DFT-HSE06 predicts that RhIr2Al3 in P4/mmm has a density of states within about 0.2 eV of the Fermi level of 0.155 states/eV per atom. r²SCAN+D3(BJ)+SOC predicts that RuTa$_5$ in C2/m, no. 12 (uniaxially strained by +3% along [010]) has a density of states within about 0.2 eV of the Fermi level of 0.651 states/eV per atom, an energy relative to the unstrained cell of 10.09 meV/atom and a uniaxial stress, positive in tension of 6.487 GPa. DFT-PBEsol gives AlGe$_2$InLa in P3m1, no. 156 a density of states within about 0.2 eV of the Fermi level of 0.385 states/eV per atom. DFT-HSE06 gives AlCHf$_2$ MAX phase in P6$_3$/mmc, no. 194 (same cell size and shape as Hf$_2$GaC) a density of states within about 0.2 eV of the Fermi level of 0.230 states/eV per atom. r²SCAN+SOC predicts that diplatinum silicide in P$\bar{6}$2m, no. 189 has a density of states within about 0.2 eV of the Fermi level of 0.202 states/eV per atom. optB86b-vdW predicts that Mn2P in I4/mcm has a density of states within about 0.2 eV of the Fermi level of 1.204 states/eV per atom. AM05 gives gold (uniaxially strained by +1% along [110]) a density of states within about 0.2 eV of the Fermi level of 0.283 states/eV per atom, a mean Fermi velocity of 13.40 10⁵ m/s, a Drude plasma energy (mean over directions) of 8.962 eV, a resistivity times mean free path, ρλ (mean over directions) of 8.338 10⁻¹⁶ Ω m², an energy relative to the unstrained cell of 0.332 meV/atom and a uniaxial stress, positive in tension of 0.706 GPa. As measured, unstrained Au (Fm-3m) has a plasma energy of 9.1 eV (Drude model parameter). MS-PBEl gives As$_2$LaMg$_2$ in P$\bar{3}$m1, no. 164 a density of states within about 0.2 eV of the Fermi level of 0.361 states/eV per atom.